Σ35 (513)[11-2] symmetric tilt grain boundary in bcc Ta | DFT (r2SCAN) (remark: this method missed its lab check; may depend on the cell's size) | GB energy: 1.548 J m⁻² | excess volume divided by interface area, δV: 0.24 Å
the gas-phase ligand exchange WCl5 + SiH2I2 → WCl4I + SiH2ClI | ωB97M-V//ωB97X-D3(BJ) (remark: not checked against measurements; strong spin-orbit coupling is left out) | enthalpy of reaction at 298 K: -15.8 kJ mol⁻¹ | ΔGr at 1 bar and 100 °C: -19.9 kJ mol⁻¹ | ΔGr at 1 bar and 200 °C: -21.0 kJ mol⁻¹ | ΔGr at 1 bar and 300 °C: -22.2 kJ mol⁻¹ | ΔGr at 1 bar and 400 °C: -23.3 kJ mol⁻¹
aqueous conversion of [Fe(C4H5NO4)(H2O)3]⁺ (octahedral, sextet, ligand bound by 1 amine N and 2 carboxyl O) to [Fe(C4H6NO4)(OH)(H2O)2]⁺ (octahedral, sextet, ligand bound by 1 amine N and 2 carboxyl O, protonated at carboxyl O), balanced by liquid water; ligand, in any protonation state: L-aspartate | ωB97M-V/SMD//B3LYP-D4 with no outer waters (remark: not checked against measurements) | ΔG° at 25 °C: 10.3 kJ mol⁻¹
cyclo[CH2CH2CH2CH2CH](ads) → cyclo[CH2CH2CH2CHCH](ads) + H(ads) over Si-terminated TaSi2 (10-12) | harmonic transition-state theory on optB88-vdW//rev-vdW-DF2 (remark: the same calculation in rev-vdW-DF2 missed its lab check on barriers) | log10 of the forward rate coefficient in s⁻¹ at 200 °C: 2.3 | log10 of the forward rate coefficient in s⁻¹ at 300 °C: 4.2 | log10 of the forward rate coefficient in s⁻¹ at 400 °C: 5.5 | base-10 logarithm of the per-site reverse rate constant in s⁻¹ at 300 °C and unit coverages: 5.9
gas-phase reaction MoCp2H2 + H2 → MoCpH3 + CpH | transition-state theory on ωB97M-V//PBE0-D3(BJ) (remark: not checked against measurements; the saddle lies below the separated products; unsure, as CCSD(T) disagrees; a ground state's spin is unsure; the products need a change of spin; oxidative addition wasn't searched) | log10 of the effective first-order rate constant in s⁻¹ for 100 Pa of coreactant at 200 °C: -22.8 | log10 of the effective first-order rate constant in s⁻¹ for 100 Pa of coreactant at 300 °C: -16.7 | log10 of the effective first-order rate constant in s⁻¹ for 100 Pa of coreactant at 400 °C: -13.3
α-cristobalite SiO2(101) bearing 4.9 single silanols per nm², after substitution of 3.7 OH per nm² by F, reaction OH(surface) + HF(g) → F(surface) + H2O(g), 1.63 nm² cell | rev-vdW-DF2//r²SCAN+rVV10 (remark: not checked against measurements) | cumulative average reaction energy up to this coverage, starting from zero: -0.31 eV | average ΔE of reaction over the coverage range from 2.5 per nm² to the present coverage: -0.30 eV
the gas-phase dissociative electron attachment e⁻ + Ru(dmbd)(CO) → Ru(dmbd)⁻ + CO, dmbd: 2,3-dimethylbutadiene | B2GP-PLYP-D3(BJ)//ωB97X-D3(BJ) (remark: not checked against measurements) | thermochemical reaction threshold ΔE(0 K): 2.10 eV
bare TiN(100), reaction Ru(dmbd)(CO)3 → Ru(dmbd)(CO)2* + CO* (dissociative adsorption; dmbd = 2,3-dimethylbutadiene), 1.16 nm² cell | r²SCAN+rVV10 (remark: a further reaction gives a lower product) | zero-point energy correction to the reaction energy from the separated reactants to the product: -0.04 eV
bare wurtzite ZnO(10-10), reaction Zn* + TiCl4(g) → [1 Ti in Zn's place, with 2 Cl adsorbed]* + ZnCl2(g) at a top Zn atom (originally bonded to 3 O), 1.34 nm² cell | rev-vdW-DF2//r²SCAN+rVV10 (remark: not checked against measurements) | energy change of the conversion reaction: -2.44 eV
bare RuAl(110), C atom (bonded to 3 H and N; one of 6 alike) of intact adsorbed ZrCp(NMe2)3, coverage 1.00 per nm² | r²SCAN ΔSCF on r²SCAN+rVV10 geometries (remark: its lab check passed, but had no case like this) | EB(C 1s) (EF = 0, calibrated to one experimental line): 285.53 eV
a-InGaZnO4 cooled at a rate of 270 × 10¹² K/s, In atom (with a share of the trapped electrons; neighbours O at 2.10, 2.11, 2.17 and 2.18 Å; nearest metal In at 2.86 Å; 2.38 Å from the defect) at an O vacancy holding one H (charge -1; as H on metal; the missing O was bonded to 2 In and 1 Ga; nearest metals In at 1.8 Å, Ga at 2.1 Å, In at 2.4 Å, In at 3.5 Å and Ga at 3.5 Å) | HSE06 on r²SCAN geometries (remark: such values missed their lab check, which had only other elements; a learned potential made the glass; it may ionize in a larger cell; metals trap two of the electrons, and in HSE06 such forms are almost never as stable as charge +1) | C_Q (e²qQ/h) of ¹¹⁵In: 188 MHz | quadrupole asymmetry parameter η: 0.33
α-gallium(III) nitride, Ga antisite on the N site, net spin 1 μB at charge +3 and 2 μB at charge +2, in a metastable form at charge +2 | DD-r²SCAN (remark: one charge is never the lowest (negative U); one vibration describes it poorly; such values missed their lab check) | Huang–Rhys factor for lattice relaxation after the charge-state change +2 → +3, evaluated in charge state +3: 35 | effective mode energy in charge state +3, one-dimensional +3/+2 configuration coordinate: 21 meV | Huang–Rhys factor for lattice relaxation after the charge-state change +3 → +2, evaluated in charge state +2: 87 | effective mode energy in charge state +2, one-dimensional +3/+2 configuration coordinate: 16 meV | emission linewidth at 0 K for electron capture by the +3 charge state: 0.36 eV
RhNb in Pmma, #51, r2SCAN structure, axes b < c < a | r²SCAN + SOC + Boltzmann transport with a constant mean free path (remark: not checked against measurements) | Δρ⊥/ρ0 (orbital, averaged over three axes, Bλ = 100 T·nm): 2.6 % | Δρ⊥/ρ0 (orbital, averaged over three axes, Bλ = 1000 T·nm): 55 % | three-axis-averaged longitudinal orbital magnetoresistance at Bλ = 100 T·nm: 0.54 % | three-axis-averaged longitudinal orbital magnetoresistance at Bλ = 1000 T·nm: 8.7 %
gaseous Ru(OMe)2, name: dimethoxoruthenium | ωB97M-V//ωB97X-D3(BJ) | triplet energy relative to the quintet (without ZPE): 0.35 eV
AbA-BcB-AbA-CaC-AcA-stacked 5-layer WS2, sites lettered from the bottom, anions in capitals | r²SCAN+rVV10 (remark: not checked against measurements) | difference in mean electrostatic potential at the atomic sites (layer 5 minus layer 4, counted from the bottom): -7.2 mV | interlayer electron transfer from layer 4 up to layer 5: 0.10 ×10¹² cm⁻²
Al3≡N• dangling bond near the Al2O3/Al0.25Ga0.75N(0001) interface, 1.1 Å into the Al0.25Ga0.75N from interface 2, the N face, (000-1), of Al0.25Ga0.75N against Al2O3, total charge 0, reaction: N• + H2 → N-H + H | hybrid DFT (HSE06) (remark: one path at one site in one model; the start was held apart, and is no minimum; the H2 is bound to the site; the released atom ends up bonded, not free; not checked against measurements) | EIS relative to neutral DB + H2(g): 0.60 eV
imidazole adsorbed on Si(100)-(2×1), with one OH and one H on each dimer, and every OH on the same side of the row, coverage 0.85 per nm², intact | ωB97M-V//r²SCAN+rVV10 (remark: not checked against measurements) | adsorption energy E_ads (negative = exothermic): -0.78 eV
Al3Ni2 in P-3m1, #164, interstitial W atom | PBEsol + defect scattering theory (remark: not checked against measurements) | orientationally averaged specific residual resistivity (dilute limit): 43.1 μΩ cm per at.%
bare Rh(111), N atom (bonded to 2 H and C, and to Rh of the surface) of intact adsorbed aniline, coverage 1.01 per nm² | r²SCAN+rVV10 | N–H bond length: 1.02 Å | N–C bond length: 1.44 Å | r(N_ads–Rh_surf): 2.17 Å | height along the surface normal, measured from the adsorbate-free slab's topmost heavy atom: 2.2 Å
bulk AlF3 crystal in R-3c, etch reaction AlF3(s) + 2 CH3CN(g) → AlF3(CH3CN)2(g) | rev-vdW-DF2//r²SCAN+rVV10 (remark: only r2SCAN+rVV10 has a lab check's verdict) | energy of the overall reaction per atom removed: 1.10 eV
gas-phase dissociation SiMe2(OMe)2⁺ → SiMe(OMe)2 + CH3⁺ | ωB97M-V//ωB97X-D3(BJ) (remark: not checked against measurements) | ΔE of dissociation at 0 K: 4.62 eV
gas-phase reaction e + SiH3Br → SiH2Br + H⁺ + 2e | r²SCAN-D4//ωB97X-D3(BJ) (remark: not checked against measurements) | thermochemical reaction threshold ΔE(0 K): 17.26 eV
amorphous indium gallium zinc oxide with an atomic ratio of In:Ga:Zn = 3:1:2, Zn atom (bonded to 4 O at 1.99 to 2.06 Å), defect-free, quenched sample 5 | r²SCAN with semicore states (remark: such values missed their lab check; a learned potential made the glass; the sign means little, as η is near 1) | electric quadrupole interaction constant C_Q(⁶⁷Zn): 17.5 MHz
Al(CH2CHCH2)Cl* → AlCl* + CH2CHCH2* on Al/Ni-terminated NiAl(110) | RPBE//rev-vdW-DF2 (remark: this method puts whole depositions too far uphill) | surface reaction energy ΔE, each adsorbate in its own cell: 0.31 eV